First-principles data

Within rev-vdW-DF2, cyclo[CCCCHCH(O)CH]* on Mo(110) (remark: some starts fell apart, so it may be short-lived) is found to have a d(O_ads–Mo_surf), shortest of 2.12 angstrom, a d(C_ads–Mo_surf), shortest of 2.15 angstrom, an intramolecular O–C bond length of the adsorbed species of 1.49 angstrom and a maximum C–C bond distance in the adsorbate of 1.53 angstrom.